Simulation summary

[r2SCAN] orthorhombic Zn₆Sc₅Y (Immm): absorptive part of the interband relative permittivity at 3 eV = 12, absorptive part of the interband relative permittivity at 5 eV = 6.5
[r2SCAN] tetragonal InNi₂Pr₂ (P4/mbm): absorptive part of the interband relative permittivity at 0.5 eV = 91, absorptive part of the interband relative permittivity at 0.75 eV = 60, absorptive part of the interband relative permittivity at 1 eV = 33, absorptive part of the interband relative permittivity at 1.25 eV = 26, absorptive part of the interband relative permittivity at 1.5 eV = 26, absorptive part of the interband relative permittivity at 2 eV = 21